{"compound": "SrW2O6", "space_group": "C2/m", "method": "a search for hops corrected in HSE06 (with a learned potential, which alone relaxed some or all structures)", "Em (H_i, lowest-barrier path, HSE06) [eV]": 0.86}
{"compound": "Li3CuGa4Si8O24", "space_group": "P1", "method": "the study of doping limits (r²SCAN, against HSE06's band edges)", "n-type Fermi-level limit below EC [eV]": 3.58}
{"compound": "In2Ta3HSe6", "space_group": "P-3c1", "method": "r²SCAN+rVV10", "density [g/cm³]": 7.84, "energy above the convex hull of competing phases [meV/atom]": 49, "E_coh per atom [eV/atom]": 4.81, "density of states at the Fermi level [per eV per atom]": 0.23}
{"compound": "Sr2[B(OH)4](PO4)", "space_group": "I-4", "method": "r²SCAN", "density [g/cm³]": 3.50, "energy above the convex hull of competing phases [meV/atom]": -4, "E_coh per atom [eV/atom]": 5.14}
{"compound": "NaGaTe2", "space_group": "I-42d", "method": "HSE", "calculated VBM–CBM gap [eV]": 2.31}
{"compound": "CdAl3PbAs5", "space_group": "R3m", "method": "r²SCAN", "formation energy per atom [eV/atom]": -0.27}
{"compound": "K4Bi3SbO12(111) surface", "space_group": "P-1", "method": "r²SCAN", "surface energy σ [J m⁻²]": 0.26}
{"compound": "monoclinic Dy2O3", "space_group": "C2/m", "method": "DD-r²SCANH", "remark": "4f levels left out", "DD-r2SCANH minimum direct gap minus fundamental gap [eV]": 0.19}
{"compound": "LiCa2Ge3", "space_group": "Pnnm", "method": "GGA-PBEsol", "B0 [GPa]": 48}
{"compound": "NaMgHf2B6", "space_group": "P-3m1", "method": "r²SCAN", "magnetization M [μB per atom]": 0.00}
{"compound": "Ti4IrSe8", "space_group": "P-3m1", "method": "r²SCAN", "formation energy per atom [eV/atom]": -1.13}
{"compound": "Ca23CeW7PoO48", "space_group": "P-1", "method": "r²SCAN", "elastic shear modulus [GPa]": 66, "E [GPa]": 168}